DFT results

An ordered alloy with Ta substituting for 1 of 16 Mo atoms in molybdenum (Im$\bar{3}$m) (Mo$_{15}$Ta (Pm-3m), neutral cell, [100] uniaxial tension with lateral and shear stresses relaxed) was studied in DFT (r2SCAN), where its dilatation at 13.4% applied strain in tension equals 5.5 %, its dilatation at 15% applied strain in tension equals 5.8 % and its dilatation at 17.5% applied strain in tension equals 5.9 %.
Within DFT (r2SCAN), aluminum arsenide (F$\bar{4}$3m) (shear plane (110), shear direction [1$\bar{1}$0], remaining stresses zero) is found to have a ΔV/V$_{0}$ at shear strain γ = 42% of -7.0 %, a ΔV/V$_{0}$ at shear strain γ = 45.5% of -8.3 %, a ΔV/V$_{0}$ at shear strain γ = 49% of -9.7 % and a ΔV/V$_{0}$ at shear strain γ = 52.5% of -11.1 %.
Within DFT (r2SCAN), zirconium nitride (Fm$\bar{3}$m) (shear plane (001), shear direction [100], remaining stresses zero) is found to have a ΔV/V$_{0}$ at shear strain γ = 21% of 0.4 %, a ΔV/V$_{0}$ at shear strain γ = 24.5% of 0.8 %, a ΔV/V$_{0}$ at shear strain γ = 28% of 1.6 %, a ΔV/V$_{0}$ at shear strain γ = 30.4% of 2.4 %, a ΔV/V$_{0}$ at shear strain γ = 31.5% of 3.0 % and a ΔV/V$_{0}$ at shear strain γ = 33.2% of 4.0 %.
An ordered alloy with B substituting for 1 of 16 Ge atoms in germanium (Fd$\bar{3}$m) (charge-neutral Ge$_{15}$B cell with F$\bar{4}$3m symmetry, sheared on the (111) plane in the [11$\bar{2}$] direction, remaining stresses relaxed to zero) was studied in DFT (r2SCAN), where its ΔV/V$_{0}$ at shear strain γ = 21% equals -0.4 %, its ΔV/V$_{0}$ at shear strain γ = 24.5% equals -0.7 %, its ΔV/V$_{0}$ at shear strain γ = 26% equals -1.0 %, its ΔV/V$_{0}$ at shear strain γ = 28% equals -1.2 %, its ΔV/V$_{0}$ at shear strain γ = 31.5% equals -1.9 % and its ΔV/V$_{0}$ at shear strain γ = 35% equals -2.5 %.
An ordered alloy with Zr substituting for 1 of 16 Cu atoms in copper (Fm$\bar{3}$m) (neutral Cu$_{15}$Zr cell of space group Fmmm, uniaxial tension along [110], other stress components relaxed) was studied in DFT (r2SCAN), where its dilatation at 7.5% applied strain in tension equals 1.2 % and its dilatation at 10% applied strain in tension equals 0.7 %.
Within DFT (r2SCAN), titanium dioxide (I4$_{1}$/amd) (anatase, (010)[100] shear, remaining stresses relaxed to zero) (remark: past the first instability in r2SCAN) is found to have a ΔV/V$_{0}$ at shear strain γ = 17.5% of -0.2 %, a ΔV/V$_{0}$ at shear strain γ = 21% of -0.2 %, a ΔV/V$_{0}$ at shear strain γ = 24.5% of -0.1 %, a ΔV/V$_{0}$ at shear strain γ = 28% of 0.0 %, a ΔV/V$_{0}$ at shear strain γ = 31.5% of 0.2 % and a ΔV/V$_{0}$ at shear strain γ = 35% of 0.5 %.
Ru (Fm-3m) (in uniaxial strain normal to (111), lateral lattice held) was studied in DFT (r2SCAN) (remark: run without spin, though a magnetic state lies lower at the highest stress; past the first instability in r2SCAN), where its dilatation at 24% applied strain in tension equals 24.0 %.
Within DFT (r2SCAN), Nb (Im-3m) (in shear on (110) along [1-10], other stresses relaxed) (remark: past the first instability in r2SCAN) is found to have a ΔV/V$_{0}$ at shear strain γ = 7% of 0.2 %, a ΔV/V$_{0}$ at shear strain γ = 10.5% of 0.4 %, a ΔV/V$_{0}$ at shear strain γ = 14% of 0.7 %, a ΔV/V$_{0}$ at shear strain γ = 17.5% of 1.1 %, a ΔV/V$_{0}$ at shear strain γ = 19.2% of 1.3 % and a ΔV/V$_{0}$ at shear strain γ = 21% of 1.5 %.
boron arsenide (F$\bar{4}$3m) (stretched along [211], otherwise unconstrained) was studied in DFT (r2SCAN), where its dilatation at 15% applied strain in tension equals 12.4 %, its dilatation at 16.2% applied strain in tension equals 13.6 %, its dilatation at 17.5% applied strain in tension equals 14.7 %, its dilatation at 18.1% applied strain in tension equals 15.3 %, its dilatation at 18.8% applied strain in tension equals 15.9 % and its dilatation at 20% applied strain in tension equals 17.2 %.
Within DFT (r2SCAN), hafnia (Pca2$_{1}$) (polar orthorhombic cell, lattice parameters b < c < a, [001] uniaxial tension, remaining stresses fully relaxed) is found to have a dilatation at 1% applied strain in tension of 0.5 %, a dilatation at 2.5% applied strain in tension of 1.4 %, a dilatation at 5% applied strain in tension of 2.7 %, a dilatation at 7.5% applied strain in tension of 4.0 %, a dilatation at 8.8% applied strain in tension of 4.5 % and a dilatation at 9.1% applied strain in tension of 4.6 %.